{"compound": "pristine monoclinic HfO2(-111)", "system": "C atom (bonded to H and 2 C; one of 4 alike) of intact adsorbed benzotriazole, coverage 0.76 per nm²", "method": "PBEsol ΔSCF on r2SCAN+rVV10 geometries", "remark": "its lab check passed, but had no case like this; at best metastable, as a reacted form is lower; less sure, as electrons probably drifted into a level that the hole pulls down", "binding energy Eb of the carbon 1s level with respect to the vacuum level of the surface without adsorbates (calibrated to one measured line) [eV]": 290.88}
{"compound": "Pb2ZrTiO6", "space_group": "R3m", "system": "interstitial Pd", "method": "G₀W₀@r2SCAN + r2SCAN relaxation energies", "remark": "a lower state may be missing; less sure for a partly filled d or f shell; the host's gap is unsure; not converged with the cell's size; not checked against measurements", "trap level Et − Ev (4+/2+) [eV]": 0.92}